First-principles data

Task: estimate the r²SCAN on HSE06 geometries result for the Y(La)-Hf(La) associate in A-La2O3 (charge 0, spin 1/2, about C1 symmetry, nucleus: La with 7 O at 2.34 to 2.67 Å, 6.59 Å from the atom with the most spin) (remark: the isotropic part lacks core polarization).
Answer: ¹³⁹La isotropic hyperfine coupling constant 18.0 MHz and anisotropic ¹³⁹La hyperfine coupling constant b (A∥ = a + 2b) -0.44 MHz

Q: What does detailed balance with unit sticking on r²SCAN+rVV10//rev-vdW-DF2 give for AlH2(CH2CHCH2) adsorbed on Al-terminated Ni2Al3(10-11) (remark: the same calculation in rev-vdW-DF2 missed its lab check on binding energies)?
A: The log10(kd/s⁻¹) for desorption at 200 °C is -11.4, the log10(kd/s⁻¹) for desorption at 300 °C is -6.0 and the log10(kd/s⁻¹) for desorption at 400 °C is -2.3.

Q: What does BEEF-vdW on rev-vdW-DF2 geometries give for an ordered monolayer of the alcohol C10H5F17O (R-OH → RO* + H*, R = 1H,1H,2H,2H-perfluorodecyl, H* on a surface anion) on bare GaN(10-10) (2.43 molecules per nm², 2 per cell) (remark: this kind of calculation missed its lab check; such changes were mostly too negative)?
A: The vacuum level shift ΔE_vac on coating, excluding band bending is -0.02 eV.

Q: What does TASK give for near-interfacial O_i defect in an a-Al2O3/a-In3GaZn2O8 stack (2.2 Å into the amorphous Al2O3 from interface 1, bonded to 1 Al + 1 In + 1 O at charge +2, bonded to 2 Al + 1 In at charge -2) (remark: one site in one model; not converged with the cell's size; the same calculation in HSE06 missed its lab check)?
A: The Hubbard U of the defect level, U_eff, with q = 0 as the middle charge state is 0.90 eV.